First-principles data

At the HSE06 on r2SCAN geometries level, an O atom (bonded to 1 In and 2 Zn; 3.40 Å from the defect) at an O vacancy (charge 0; the missing O was bonded to 2 In and 1 Zn; nearest metals Zn at 1.7 Å, In at 1.8 Å, In at 2.2 Å, Zn at 2.7 Å and Zn at 3.1 Å) in InGaZnO4 with an amorphous structure (remark: such values missed their lab check; a learned potential made the glass) shows a ¹⁷O quadrupolar coupling constant C_Q of 4.85 MHz.
At the rev-vdW-DF2 level, the surface reaction CH2OH* → CHOH* + H* on the Si-terminated IrSi(011) surface (axes b < a < c) shows a dTS(C-H), breaking bond of 1.65 Å, a magnitude of the TS imaginary frequency with the slab atoms held fixed of 485 cm^-1, a transition-state net Bader charge of the adsorbate of -0.48 e and a zero-point vibrational energy correction to the forward reaction barrier of -0.15 eV.
According to scalar-relativistic r2SCAN, an isolated pair of neutral N and Pd atoms (lowest electronic state found, relative to the separate atoms) (remark: not checked against measurements) has an energy relative to the separated atoms at R = 0.15 Å of 10555.2 eV, an energy relative to the separated atoms at R = 0.2 Å of 6185.5 eV, an energy relative to the separated atoms at R = 0.25 Å of 3868.7 eV, an energy relative to the separated atoms at R = 0.3 Å of 2523.8 eV, an energy relative to the separated atoms at R = 0.35 Å of 1717.1 eV and an energy relative to the separated atoms at R = 0.4 Å of 1215.4 eV.
At the HSE06 ΔSCF on r2SCAN geometries level, the Sb-C pair (SbSi–CSi) in Si (charge -1, atom: Si with 3 Si at 2.32 to 2.34 Å and 1 Sb at 2.56 Å, 2.6 Å from the defect) (remark: such values missed their lab check; one k-point can split like atoms by about 0.3 eV; the frozen core may make Si's shifts 10 to 20% too large) shows an EB(Si 2p) − EB(Si 2p, perfect crystal) of -0.31 eV.
According to r2SCAN+rVV10 on rev-vdW-DF2 geometries, an ordered monolayer of the sulfonic acid C10H5F17O3S (R-SO3H → RSO3* + ½ H2, R = 1H,1H,2H,2H-perfluorodecyl) on clean W(110) (grafting density 2.83 molecules/nm², 1 per simulation cell) (remark: this kind of calculation missed its lab check; such changes were mostly too negative) has a ΔWF upon coating of -2.14 eV.
At the r2SCAN-D4//ωB97X-D3(BJ) level, the gas-phase dissociation BCl3(thf) → BCl2(thf) + Cl (thf: tetrahydrofuran) (remark: not checked against measurements) shows a BDE at 0 K of 4.81 eV.
According to GGA-PBEsol, hexagonal NiPRh (P-62m, No. 189) (r2SCAN-optimized geometry) has a ρ₀λ product along a (constant mean free path approximation) of 17.7 ×10⁻¹⁶ Ω m², a product of bulk resistivity and electron mean free path for current along c, with constant mean free path of 17.8 ×10⁻¹⁶ Ω m² and a ρ·λ (constant-MFP model, with ρ taken as 3/Tr σ) of 17.7 ×10⁻¹⁶ Ω m².
As measured, GaN (P63mc) has a thermal conductivity of 2 W/(cm K) (wurtzite). According to r2SCAN + Boltzmann transport (3- and 4-phonon and isotope scattering), GaN (directionally averaged) (remark: only informally compared with measurements) has a lattice contribution to the thermal conductivity at 200 K of 399 W/(m K), a lattice contribution to the thermal conductivity at 300 K of 240 W/(m K), a lattice contribution to the thermal conductivity at 400 K of 171 W/(m K) and a lattice contribution to the thermal conductivity at 600 K of 107 W/(m K).
At the ωB97M-V//ωB97X-D3(BJ) level, gaseous Mo(MeCp)(CO)2(NO) (name: dicarbonyl(methylcyclopentadienyl)(nitrosyl)molybdenum) shows a Mo 4d character of the vertically ionized orbital of 62 %, a C 2p character of the vertically ionized orbital of 20 %, an O 2p character of the vertically ionized orbital of 16 % and a root-mean-square radius of the orbital emptied on vertical ionisation of 1.8 Å.
According to r2SCAN on r2SCAN+rVV10 geometries, an N atom (bonded to 3 H, and to Si of the surface) of intact adsorbed NH3 on dehydrated amorphous SiO2 with strained, exposed Si sites and 1.4 free OH/nm² (coverage 0.69 × 10¹⁴ cm⁻²) (remark: one small patch, and a learned potential made the glass; the surface is metastable, as it has a lower form) has a Bader effective charge of nitrogen in the ground state of -1.37 e, a QTAIM charge of N in the presence of the core hole, including the hole's charge of -1.38 e and an increase in the adsorbate's Bader electron population with the core hole (an overestimate of the charge transfer) of 0.15.
At the B2GP-PLYP-D3(BJ)//ωB97X-D3(BJ) level, the gas-phase reaction Fe(allyl) → Fe + allyl (remark: not checked against measurements; a ground state's spin is unsure) shows a BDE at 0 K of 1.12 eV.
According to rev-vdW-DF2, the reaction cyclo[CH(O)CH2CH2CHCHCH2CH2CH]* → cyclo[CCH2CH2CH(O)CHCH2CH2CH]* + H* on Ru(0001) (remark: not checked against measurements) has a reaction energy for separately adsorbed reactants and products of -0.46 eV.
According to harmonic transition-state theory on RPBE//rev-vdW-DF2, the loss of the CH3C(O)CHC(CH2)O ligand from Ni(CH3C(O)CHC(CH2)O)* to give Ni* + CH3C(O)CHC(CH2)O* on the Si termination of NiSi2(111) (remark: the saddle has no imaginary mode on a rigid slab; the surface itself rearranges; the barrier may be too low, as DFT didn't follow the whole path; an earlier saddle may be higher) has a log₁₀ of the forward rate constant kf (s⁻¹) at 200 °C of 2.0, a log₁₀ of the forward rate constant kf (s⁻¹) at 300 °C of 3.8, a log₁₀ of the forward rate constant kf (s⁻¹) at 400 °C of 5.0 and a common logarithm of the rate constant of the back reaction in s⁻¹ per site, at 300 °C and unit coverages of 3.9.
According to B3LYP-D4/C-PCM with no outer waters, the [Pb(C2H3N3)(H2O)5]2+ cation in aqueous media (distorted pentagonal pyramidal, singlet, ligand bound by 1 ring N, protonated at ring N; ligand, in any protonation state: 1,2,4-triazole) has a highest harmonic frequency of 3838 cm^-1.
At the r2SCAN meta-GGA level, an O atom (bonded to 3 Ga; 3.54 Å from the defect) at interstitial H (charge -1; as H on metal; nearest metals Ga at 1.5 Å, Ga at 2.9 Å, Ga at 2.9 Å, Ga at 3.0 Å and Ga at 3.3 Å) in amorphous Ga2O3 (remark: such values missed their lab check; a learned potential made the glass; usually not the lowest form at this charge) shows a ¹⁷O quadrupolar coupling constant C_Q of 5.93 MHz and an EFG asymmetry parameter η of 0.06.
At the ωB97M-V//ωB97X-D3(BJ) level, the gas-phase dissociative ionization e⁻ + AsCl2(OEt) → AsCl2⁺ + OEt + 2 e⁻ (remark: not checked against measurements; a structure keeps a stray imaginary mode) shows a 0 K thermochemical limit for the reaction of 11.73 eV.